{"compound": "wurtzite AlN", "space_group": "P63mc", "system": "(V_{Al} + Y_{Al}) complex, charge -2, spin 1/2, about Cs symmetry, nucleus: N with 3 Al at 1.86 Å, with the most spin", "method": "HSE06", "¹⁴N A-tensor eigenvalue of smallest magnitude [MHz]": -11.0, "intermediate-magnitude principal value of the ¹⁴N hyperfine tensor [MHz]": -11.0, "A(¹⁴N) principal value (largest in magnitude) [MHz]": 98.8, "part of the ¹⁴N hyperfine constant a_iso due to core-electron spin polarization [MHz]": -36.5}
{"compound": "BN", "space_group": "F-43m", "system": "(Be_{B} + Be_{B}) complex, charge -1, spin 1/2, about C2v symmetry, nucleus: N with 3 B at 1.53 to 1.55 Å and 1 Be at 1.68 Å, 2.6 Å from the atom with the most spin, mean of 2 alike", "method": "HSE06", "¹⁴N A-tensor eigenvalue of smallest magnitude [MHz]": 3.08, "intermediate-magnitude principal value of the ¹⁴N hyperfine tensor [MHz]": 3.12, "A(¹⁴N) principal value (largest in magnitude) [MHz]": 22.9, "part of the ¹⁴N hyperfine constant a_iso due to core-electron spin polarization [MHz]": -6.39}
{"compound": "beta-N4Si3", "space_group": "P63/m", "system": "(Ti_{Si} + Si_{N}) complex, charge +2, spin 3/2, on the N site with 3 Si at a mean 1.74 Å, about Cs symmetry, nucleus: N with 3 Si at 1.72 to 1.76 Å, 3.34 Å from the atom with the most spin, mean of 2 alike", "method": "HSE06", "remark": "the ground state is unsure", "¹⁴N A-tensor eigenvalue of smallest magnitude [MHz]": 4.46, "intermediate-magnitude principal value of the ¹⁴N hyperfine tensor [MHz]": 4.57, "A(¹⁴N) principal value (largest in magnitude) [MHz]": 6.26, "part of the ¹⁴N hyperfine constant a_iso due to core-electron spin polarization [MHz]": -0.42}